Computed values

When a neutral tin vacancy defect in TiSnSe4 in P-3m1 (24-atom cell) is calculated with LDA, the average DOS within approximately ±0.4 eV of the Fermi level is 0.602 states/eV per atom. We ran LDA on I substituting for Se (next to 3 Pt) in TaPtSe4 in P-3m1 (1 in 16) and found that its average DOS within approximately ±0.4 eV of the Fermi level is 0.445 states/eV per atom. When MgCu4Sn in F-43m is calculated with PBEsol+SOC, the average DOS within approximately ±0.4 eV of the Fermi level is 0.194 states/eV per atom. When Ti2WSi5Ge in C2 is calculated with r2SCAN, the average DOS within approximately ±0.4 eV of the Fermi level is 0.285 states/eV per atom and the excess enthalpy over a mechanical mixture of C222 Ti2WGe6 and C222 Ti2WSi6 is 16.55 meV atom⁻¹. When a neutral nitrogen vacancy defect in osbornite (titanium(III) nitride) (32-atom cell) is calculated with r2SCAN, the average DOS within approximately ±0.4 eV of the Fermi level is 0.421 states/eV per atom. When Zr substituting for Hf in HfMoN2 in P-6m2 (11.1% Zr) is calculated with LDA (remark: doubtful: differences from other cells or methods may come from unequal k-meshes, smearings or other settings), the average DOS within approximately ±0.4 eV of the Fermi level is 0.542 states/eV per atom. When Nb2WTa2 in Fmm2 is calculated with r2SCAN, the average DOS within approximately ±0.4 eV of the Fermi level is 1.045 states/eV per atom. We ran SCAN on mercury substituting for aluminum in vanadium aluminium carbide MAX phase in P63/mmc (1 in 8) and found that its average DOS within approximately ±0.4 eV of the Fermi level is 0.569 states/eV per atom.